First-principles data

Crystal  System  Theory  Remark  Result
interface between YAu and GaN (10-10)  -  r²SCAN with HSE06 band edges  this method failed its lab check  electron Schottky barrier 0.46 eV; hole Schottky barrier 2.69 eV
interface between Ta3Au and ZnO (10-10)  -  r2SCAN  -  interface energy -0.30 J m⁻²
tetragonal LiOH (001)/cubic Ca3BiN (100) heterojunction  -  r²SCAN+rVV10 with HSE06 band edges  -  VBO (LiOH relative to Ca3BiN) -4.99 eV; CBO (LiOH relative to Ca3BiN) 0.49 eV
interface between GdSi and AlSb (001)  -  r²SCAN with HSE06 band edges  this method failed a lab check: a barrier's change between two contacts on one III–V crystal; this method failed a lab check: a barrier's change between two nitrides or other such compounds on Si or Ge; 4f levels left out  electron Schottky barrier 0.81 eV; hole Schottky barrier 0.76 eV
cubic YMg (110)/cubic InAs (110) stack  -  r²SCAN+rVV10  this method failed a lab check: work of separation  W_sep 1.86 J m⁻²
Mo-for-Ti substitution at the TiSi/Si interface, TiSi(010) ∥ Si(110)  1.59×10¹⁴/cm²  r2SCAN  an idealized interface; this method failed its lab check  electron barrier change due to interface doping, Φ_Bn(doped) − Φ_Bn(clean) -0.01 eV
Al0.8125Ga0.1875N/In0.0625Al0.0625Ga0.875N on GaN(0001)  -  HSE06 + spin-orbit coupling  -  CBO (In0.0625Al0.0625Ga0.875N relative to Al0.8125Ga0.1875N) -1.126 eV; calculated energy gap of Al0.8125Ga0.1875N 4.669 eV; calculated energy gap of In0.0625Al0.0625Ga0.875N 3.071 eV
interface between ZrSi and Si (111), with Pt segregated at the interface  -  r²SCAN with HSE06 band edges  this method failed its lab check  electron Schottky barrier 0.28 eV; hole Schottky barrier 0.84 eV
bcc Nb (110)/h-YInO3 (11-20) contact  -  r²SCAN+rVV10 with HSE06 band edges  this method failed a lab check: a barrier's change between two metals on one substrate  electron Schottky barrier 0.23 eV; hole Schottky barrier 3.34 eV
monoclinic Ta2Se3 (10-1)/orthorhombic InVO4 (001) contact  -  r²SCAN+rVV10 with HSE06 band edges  this method failed a lab check: a barrier's change between two metals on one substrate  electron Schottky barrier 1.94 eV; hole Schottky barrier 2.71 eV
orthorhombic AlGaN2 (100)/hexagonal WC (11-20) stack  -  r²SCAN+rVV10  this method missed its lab check  ion-clamped dielectric constant of the film perpendicular to its plane 4.76
tetragonal Bi2O2Te (112)/orthorhombic BaSiO3 (001) stack  -  r²SCAN+rVV10  -  W_sep 0.72 J m⁻²; shortest film–substrate distance 2.35 Å; interface dipole potential step ΔV 1.45 eV
P63/mmc BN(0001) on Fm-3m Ir(111)  -  r²SCAN+rVV10  an idealized interface; this method failed its lab check  frozen-ion inverse interfacial capacitance -0.2 m²/F; EOT increase with ions held fixed -0.1 Å
tetragonal CuInSe2 (110)/tetragonal Ga2AsP (100) [zincblende (110)] heterojunction  -  r²SCAN+rVV10 with dielectric-dependent hybrid r²SCAN band edges  not checked against measurements  VBO (CuInSe2 relative to Ga2AsP) -0.03 eV; CBO (CuInSe2 relative to Ga2AsP) -1.10 eV
cubic SnF3 (111)/cuprite Cu2O (111) stack  -  r²SCAN+rVV10  -  W_sep 0.65 J m⁻²; shortest film–substrate distance 1.94 Å; interface dipole potential step ΔV -0.31 eV
interface between MgEr and InGaP2 (001)  -  r²SCAN with HSE06 band edges  this method failed its lab check; 4f levels left out  electron Schottky barrier 0.57 eV; hole Schottky barrier 1.16 eV
trigonal SrMg2As2 (0001)/orthorhombic Na2S5 (110) stack  -  r²SCAN+rVV10  -  W_sep 0.49 J m⁻²; shortest film–substrate distance 2.30 Å; interface dipole potential step ΔV 0.54 eV
ZnAl2O4 (001) (spinel type)–W (110) interface  -  r²SCAN+rVV10  -  equilibrium interfacial distance d_0 2.28 Å
interface between ZrSi and CdS (10-10)  -  r²SCAN with HSE06 band edges  this method failed a lab check: a barrier's change between two contacts on one III–V crystal; this method failed a lab check: a barrier's change between two nitrides or other such compounds on Si or Ge  electron Schottky barrier -0.18 eV; hole Schottky barrier 2.34 eV
interface between Zr5Si3 and Si (110)  -  r2SCAN  -  interface energy 0.93 J m⁻²
hexagonal Pt2B (0001)/cubic GaP (111)B stack  -  r²SCAN+rVV10  -  shortest film–substrate distance 2.45 Å; interface dipole potential step ΔV -0.33 eV
Bi-on-Ge or Bi-on-Si substitutional defect at the interface of SiO2 on (001) Si0.5Ge0.5  1.62×10¹⁴/cm²  r2SCAN  energies inside the insulator are largely the cost of charging the slab; an idealized interface; this method failed its lab check  energy change on moving the impurity from the main interface site to the Si site in the bulk of Si0.5Ge0.5 0.06 eV; energy change on moving the impurity from the main interface site to the Ge site in the bulk of Si0.5Ge0.5 0.02 eV; E(Si site, 6th atomic layer of Si0.5Ge0.5) − E(main interface site) 0.10 eV; ΔE vs. main interface site (Si site, 3rd atomic layer of Si0.5Ge0.5) 0.09 eV; ΔE vs. main interface site (Ge site, 3rd atomic layer of Si0.5Ge0.5) 0.00 eV; energy change on moving the impurity from the main interface site to the Si site in the first atomic layer of Si0.5Ge0.5 1.76 eV
tetragonal Ni2B (101)/cubic TaN (100) stack  -  r²SCAN+rVV10  -  W_sep 3.63 J m⁻²; shortest film–substrate distance 2.02 Å; work function difference (Ni2B minus TaN) 2.03 eV
P42/mnm MgF2(100) on Fm-3m Ag(100)  -  r²SCAN+rVV10  this method missed its lab check  bulk static dielectric constant of the film material along the film normal 5.29; high-frequency relative permittivity ε_∞ of the film's bulk crystal along the interface normal 1.96
Au/β-Ga2O3 junction, Au(001) on β-Ga2O3(100), with Hf_Ga at the interface  2.83×10¹⁴/cm²  r2SCAN  a lone dopant may differ; an idealized interface; this method failed its lab check on Si and Ge  −E_seg for a dopant on the Ga site in bulk β-Ga2O3, with E_seg = E(main interface site) − E(bulk) 1.26 eV; site energy difference between substitution for Ga in the sixth atomic layer of beta-Ga2O3 and the main interface site 1.18 eV; substitutional site energy on the Ga site in the fourth atomic layer of β-Ga2O3, relative to the main interface site 1.58 eV; substitutional site energy on the Ga site in the first atomic layer of β-Ga2O3, relative to the main interface site 0.00 eV
interface between TaIr and SiGe (001)  -  r2SCAN  -  interface energy 0.66 J m⁻²
rhombohedral BiI3 (01-12)/hexagonal CdSe (10-10) stack  -  r²SCAN+rVV10  -  W_sep 0.25 J m⁻²; shortest film–substrate distance 2.86 Å; interface dipole potential step ΔV 0.05 eV
tetragonal Zr5Te4 (110)/cubic SrSe (100) stack  -  r²SCAN+rVV10  -  shortest film–substrate distance 3.06 Å; interface dipole potential step ΔV 0.71 eV
cubic CuCl (110)/cubic Si (110) heterojunction  -  r²SCAN+rVV10  this method missed its lab check  VBO (CuCl relative to Si) 0.31 eV; CBO (CuCl relative to Si) 0.46 eV
interface between HfNi2Ga and 4H-SiC (000-1)  -  r²SCAN with HSE06 band edges  this method failed its lab check  electron Schottky barrier 1.51 eV; hole Schottky barrier 1.62 eV
bcc Ta (110)/orthorhombic Co2Si (101) stack  -  r²SCAN+rVV10  -  W_sep 5.68 J m⁻²; shortest film–substrate distance 2.31 Å; work function difference (Ta minus Co2Si) -0.06 eV
P4/nmm CuMnAs(001) on P-4m2 Si3Ge(110) [diamond structure (100)]  -  r²SCAN+rVV10  -  shortest film–substrate distance 2.32 Å; interface dipole potential step ΔV -0.55 eV